Simulation summary

HSE run on intermetallic Pd₂Cu₃Ga₈ (Cmmm) finished: near-Fermi-level density of states (DOS, window half-width ≈ 0.4 eV) = 0.251 states/eV per atom
r²SCAN run on ordered Sc₀.₂₅Al₀.₇₅N (P3m1), Si atom occupying an Al lattice site (site 4 of 6), 1 out of 18 finished: total spin magnetic moment of the cell = 1 Bohr magnetons, maximum local spin moment = 0.113 Bohr magnetons
DFT-LDA run on molybdenum nickel boride (MoNiB₂) (Pnma), (001) slab, thickness t = 8.9 Å (remark: doubtful: it includes the strain energy of another functional's geometry) finished: surface energy per unit area = 2.61 J/m2
GGA-PBEsol run on intermetallic BaPdInSn₂, thin (100)-oriented layer, thickness ≈ 10 Å, indices referred to the ordered cell, Al substituted for the outermost In finished: work function φ = 3.65 eV
HSE12s run on ZrTaCSn (P-3m1), (11-20) slab, thickness t = 8.2 Å (remark: doubtful: it includes the strain energy of another functional's geometry) finished: surface energy per unit area = 2.11 J/m2
PET-OMat-S (machine-learned potential) run on W2TiSi2C5 (R3m), Ge substituting for Si (site 2 of 2), 1 in 8 finished: substitutional energy = 1.15 eV
r²SCAN run on intermetallic Y₂ScAg (P4/mmm), (110) slab, thickness t = 9.9 Å finished: work function φ = 2.94 eV
rVV10 run on calcium manganese iridium germanide (CaMnIrGe₂) (I-4m2), (100) slab, thickness t = 4.0 Å finished: near-Fermi-level density of states (DOS, window half-width ≈ 0.2 eV) = 0.696 states/eV per atom, spin polarization around the Fermi energy = -3.93 %, maximum local spin moment = 3.556 Bohr magnetons
rev-vdW-DF2 run on NiO2 (P63mc), sheet, 2 layers finished: CBM depth below vacuum = 7.28 eV
GGA-PBEsol run on Hf3Pt2NiAl3 (P-62m) (remark: without LO-TO splitting) finished: highest-frequency Γ mode without LO–TO splitting = 306 1/cm
r²SCAN run on ordered Sc₀.₄Ga₀.₄Al₀.₂N (R3m) finished: lattice constant a = 3.060 Å, lattice parameter c = 36.88 Å
DFT-LDA run on chromium palladium nitride (Cr₃PdN) (Pm-3m) (remark: not the ground state; doubtful) finished: near-Fermi-level density of states (DOS, window half-width ≈ 0.4 eV) = 1.256 states/eV per atom